Simulation summary

Q: What does rev-vdW-DF2//r²SCAN+rVV10 give for the reaction Hf(NH2)2* + 2 F* → Hf vacancy + HfF2(NH2)2(g) at a top Hf atom (originally bonded to already come out onto the surface, 6.3 Å from its site, and has 6 F) on fluorine-terminated m-HfO$_2$($\bar{1}$11) with a F surface density of 18.3 nm⁻² (1.31 nm² supercell with the surface rebuilt) (remark: not checked against measurements; the surface has many rebuilt forms, and lower ones may exist; the surface is metastable, as it has a lower form)?
A: The desorption energy of the volatile etch product is 2.78 eV.

Q: What does rev-vdW-DF2//r²SCAN+rVV10 give for the reaction Hf(CH3COO)* + 3 F* → Hf vacancy + HfF3(CH3COO)(g) at a top Hf atom (originally bonded to 6 F) on (100) HfF$_4$ (1.52 nm² slab cell) (remark: not checked against measurements)?
A: The desorption energy of the volatile etch product is 3.44 eV.

Q: What does RPBE//r²SCAN+rVV10 give for the reaction Hf(py)2* + 4 F* → Hf vacancy + HfF4(py)2(g) (py = pyridine) at a top Hf atom (originally bonded to 6 F) on (100) HfF$_4$ (1.52 nm² slab cell) (remark: not checked against measurements; a state may be metastable)?
A: The desorption energy of the volatile etch product is 0.08 eV.

Task: estimate the HSE06-D3(BJ)//r²SCAN+rVV10 result for the reaction Ga(py)* + 3 F* → Ga vacancy + GaF3(py)(g) (py = pyridine) at a top Ga atom (originally bonded to 3 F and 2 O) on fluorinated β-Ga2O3(010), with 11.6 F per nm² (1.37 nm² cell) (remark: not checked against measurements; the surface is metastable, as it has a lower form).
Answer: desorption energy of the volatile etch product 4.65 eV

Q: What does rev-vdW-DF2//r²SCAN+rVV10 give for the reaction Sc(C2H5)* + 2 F* → Sc vacancy + ScF2(C2H5)(g) at a top Sc atom (originally bonded to 5 F) on ScF$_3$(100) surface at its five-coordinated site (1.62 nm² slab cell) (remark: not checked against measurements; the vacancy's form may be peculiar to r2SCAN+rVV10)?
A: The desorption energy of the volatile etch product is 4.62 eV.

Task: estimate the rev-vdW-DF2//r²SCAN+rVV10 result for the reaction Zr(NMe2)3* + F* → Zr vacancy + ZrF(NMe2)3(g) at a top Zr atom (originally bonded to already come out onto the surface, 6.4 Å from its site, and has 6 F) on fluorinated monoclinic ZrO2(-111), with 18.0 F per nm² (in a rebuilt form of the surface, 1.33 nm² cell) (remark: not checked against measurements; includes a rearrangement of the surface; the surface has many rebuilt forms, and lower ones may exist; the surface is metastable, as it has a lower form).
Answer: desorption energy of the volatile etch product 2.31 eV

Q: What does RPBE//r²SCAN+rVV10 give for the reaction Co(py)2* + 2 Cl* → Co vacancy + CoCl2(py)2(g) (py = pyridine) at a top Co atom (originally bonded to 5 Cl) on (10$\bar{1}$4) CoCl$_2$ (1.49 nm² slab cell) (remark: not checked against measurements)?
A: The desorption energy of the volatile etch product is -0.42 eV.

Task: estimate the HSE06-D3(BJ)//r²SCAN+rVV10 result for the reaction MgH2* → Mg vacancy + MgH2(g) at a top Mg atom (originally bonded to 5 F) on MgF2(110) (1.58 nm² cell) (remark: not checked against measurements).
Answer: desorption energy of the volatile etch product 4.39 eV

Q: What does ωB97M-V//r²SCAN+rVV10 give for the reaction Al(Me2amd)2* + F* → Al vacancy + AlF(Me2amd)2(g) (Me2amd = N,N'-dimethylacetamidinate) at a top Al atom (originally bonded to 5 F) on amorphous AlF3 (1.39 nm² cell) (remark: not checked against measurements; one site of one small amorphous model)?
A: The desorption energy of the volatile etch product is 4.58 eV.

Q: What does rev-vdW-DF2//r²SCAN+rVV10 give for the reaction Mn(py)2* + 2 Cl* → Mn vacancy + MnCl2(py)2(g) (py = pyridine) at a top Mn atom (originally bonded to 5 Cl) on (10$\bar{1}$4) MnCl$_2$ (1.58 nm² slab cell) (remark: not checked against measurements; a state may be metastable)?
A: The desorption energy of the volatile etch product is 1.77 eV.

Q: What does r²SCAN+rVV10 give for the reaction AlCl2* + F* → Al vacancy + AlFCl2(g) at a top Al atom (originally bonded to 3 F and 3 O) on fluorinated α-Al$_2$O$_3$ (0001) surface with an F coverage of 10.2 nm⁻² (1.37 nm² supercell with the surface rebuilt) (remark: not checked against measurements; a state may be metastable; the starting site has a lower form; the surface has many rebuilt forms, and lower ones may exist)?
A: The desorption energy of the volatile etch product is 4.75 eV.

Q: What does r²SCAN+rVV10 give for the reaction Ga(HCOO)3* → Ga vacancy + Ga(HCOO)3(g) at a top Ga atom (originally bonded to 5 F) on GaF$_3$(01$\bar{1}$2) surface at its five-coordinated site (2.01 nm² slab cell) (remark: not checked against measurements; a state may be metastable)?
A: The desorption energy of the volatile etch product is 5.27 eV.

Task: estimate the HSE06-D3(BJ)//r²SCAN+rVV10 result for the reaction Zr(CH3)* + 3 F* → Zr vacancy + ZrF3(CH3)(g) at a top Zr atom (originally bonded to 6 F) on β-ZrF$_4$($\bar{1}$11) slab (1.80 nm² slab cell) (remark: not checked against measurements).
Answer: desorption energy of the volatile etch product 2.30 eV

Task: estimate the ωB97M-V//r²SCAN+rVV10 result for the reaction Y(acac)* + 2 F* → Y vacancy + YF2(acac)(g) at a top Y atom (originally bonded to 3 O and 3 F) on fluorinated bixbyite Y2O3(111), with 3.1 F per nm² (1.94 nm² cell) (remark: not checked against measurements; a state may be metastable).
Answer: desorption energy of the volatile etch product 7.93 eV

Q: What does r²SCAN+rVV10 give for the reaction Sn* + 4 F* → Sn vacancy + SnF4(g) at a top Sn atom (originally bonded to 6 F) on SnF4(001) (1.65 nm² cell) (remark: not checked against measurements)?
A: The desorption energy of the volatile etch product is 4.56 eV.

Task: estimate the RPBE//r²SCAN+rVV10 result for the reaction MgH* + Cl* → Mg vacancy + MgHCl(g) at a top Mg atom (originally bonded to 5 Cl) on (10$\bar{1}$4) MgCl$_2$ (1.56 nm² slab cell) (remark: not checked against measurements).
Answer: desorption energy of the volatile etch product 1.88 eV